First-principles data

ScZrTe3 (C2/m) was studied in r2SCAN+rVV10, where its mean atoms-in-molecules (AIM) charge on Sc equals 1.62 e, its mean atoms-in-molecules (AIM) charge on Zr equals 1.69 e and its mean atoms-in-molecules (AIM) charge on Te equals -1.10 e.

Within DFT (r2SCAN), Ca3Pd3Ga8 (Immm) is found to have a mean atoms-in-molecules (AIM) charge on Ca of 1.38 e, a mean atoms-in-molecules (AIM) charge on Pd of -0.80 e and a mean atoms-in-molecules (AIM) charge on Ga of -0.22 e.

Pt8Ge2B (C2/m) was studied in DFT (r2SCAN), where its mean atoms-in-molecules (AIM) charge on Pt equals -0.28 e, its mean atoms-in-molecules (AIM) charge on Ge equals 0.86 e and its mean atoms-in-molecules (AIM) charge on B equals 0.52 e.

Hf3Zr3ZnSb2 (P-62m) was studied in DFT (r2SCAN), where its mean atoms-in-molecules (AIM) charge on Hf equals 0.84 e, its mean atoms-in-molecules (AIM) charge on Zr equals 1.03 e, its mean atoms-in-molecules (AIM) charge on Zn equals -1.90 e and its mean atoms-in-molecules (AIM) charge on Sb equals -1.86 e.

Within r2SCAN+rVV10, Ba4P (Fdd2) is found to have a mean atoms-in-molecules (AIM) charge on Ba of 0.50 e and a mean atoms-in-molecules (AIM) charge on P of -2.00 e.

Within DFT (r2SCAN), Fe2NiPt5 (Pbam) is found to have a mean atoms-in-molecules (AIM) charge on Fe of 0.99 e, a mean atoms-in-molecules (AIM) charge on Ni of 0.33 e and a mean atoms-in-molecules (AIM) charge on Pt of -0.46 e.

Rb2HfSeS2 (Cmcm) was studied in r2SCAN+rVV10, where its mean atoms-in-molecules (AIM) charge on Rb equals 0.82 e, its mean atoms-in-molecules (AIM) charge on Hf equals 2.12 e, its mean atoms-in-molecules (AIM) charge on Se equals -1.22 e and its mean atoms-in-molecules (AIM) charge on S equals -1.27 e.

BaYAg10 (Pmmm) was studied in DFT (r2SCAN), where its mean atoms-in-molecules (AIM) charge on Ba equals 1.29 e, its mean atoms-in-molecules (AIM) charge on Y equals 1.77 e and its mean atoms-in-molecules (AIM) charge on Ag equals -0.31 e.

Within DFT (r2SCAN), AgBS2 (R3c) is found to have a mean atoms-in-molecules (AIM) charge on Ag of 0.46 e, a mean atoms-in-molecules (AIM) charge on B of 1.78 e and a mean atoms-in-molecules (AIM) charge on S of -1.12 e.

ScMgMo (P4/nmm) was studied in DFT (r2SCAN), where its mean atoms-in-molecules (AIM) charge on Sc equals 1.23 e, its mean atoms-in-molecules (AIM) charge on Mg equals -0.16 e and its mean atoms-in-molecules (AIM) charge on Mo equals -1.07 e.

Li3(NH)(NH2) (Pm) was studied in DFT (r2SCAN), where its mean atoms-in-molecules (AIM) charge on Li equals 0.88 e, its mean atoms-in-molecules (AIM) charge on N equals -1.69 e and its mean atoms-in-molecules (AIM) charge on H equals 0.25 e.

ScFe4Ru (F-43m) was studied in DFT (r2SCAN), where its mean atoms-in-molecules (AIM) charge on Sc equals 1.57 e, its mean atoms-in-molecules (AIM) charge on Fe equals -0.19 e and its mean atoms-in-molecules (AIM) charge on Ru equals -0.82 e.

Within r2SCAN+rVV10, BaCuSbSe3 (Pbam) is found to have a mean atoms-in-molecules (AIM) charge on Ba of 1.45 e, a mean atoms-in-molecules (AIM) charge on Cu of 0.37 e, a mean atoms-in-molecules (AIM) charge on Sb of 0.87 e and a mean atoms-in-molecules (AIM) charge on Se of -0.90 e.

Within DFT (r2SCAN), CaPdAuBi (F-43m) is found to have a mean atoms-in-molecules (AIM) charge on Ca of 1.39 e, a mean atoms-in-molecules (AIM) charge on Pd of -0.65 e, a mean atoms-in-molecules (AIM) charge on Au of -0.85 e and a mean atoms-in-molecules (AIM) charge on Bi of 0.11 e.

Within r2SCAN+rVV10, C5H12CuIN2S (P-1) is found to have a mean atoms-in-molecules (AIM) charge on N of -1.23 e, a mean atoms-in-molecules (AIM) charge on H of 0.08 e, a mean atoms-in-molecules (AIM) charge on Cu of 0.59 e, a mean atoms-in-molecules (AIM) charge on C of 0.29 e, a mean atoms-in-molecules (AIM) charge on S of 0.10 e and a mean atoms-in-molecules (AIM) charge on I of -0.63 e.

SrEuTiO4 (I4mm) was studied in DFT (r2SCAN), where its mean atoms-in-molecules (AIM) charge on Sr equals 1.58 e, its mean atoms-in-molecules (AIM) charge on Eu equals 1.67 e, its mean atoms-in-molecules (AIM) charge on Ti equals 2.26 e and its mean atoms-in-molecules (AIM) charge on O equals -1.38 e.